Computed values

With HSE06 on r2SCAN geometries, we obtain for an O atom (bonded to 3 In and 1 Ga; 3.95 Å from the defect) at an O vacancy with one H 2.9 Å away (charge -1; as H on metal; the missing O was bonded to 2 In, 1 Ga and 1 Zn; the metals nearest to the vacant site are Ga at 1.4 Å, In at 2.0 Å, In at 2.2 Å, Zn at 2.4 Å and Ga at 3.2 Å) in amorphous In-Ga-Zn oxide (In:Ga:Zn = 3:1:1) (remark: such values missed their lab check; a learned potential made the glass; the structure isn't a minimum in HSE06; it may ionize in a larger cell; metals trap two of the electrons, and in HSE06 such forms are almost never as stable as charge +1) a NQCC C_Q for ¹⁷O of -1.76 MHz.
With LAK on r2SCAN geometries, we obtain for an O atom (bonded to 2 In, 1 Ga and 1 Zn at 1.93 to 2.19 Å) in a-InGaZnO (In:Ga:Zn = 2:3:1) (defect-free, quenched sample 3) (remark: such values missed their lab check; a learned potential made the glass) a NQCC C_Q for ¹⁷O of -2.60 MHz.